Calculated properties

CaNiGeSi2 (I4mm, no. 107) was studied in PET-OMat-S (machine-learned potential), where its bulk modulus K equals 88 GPa.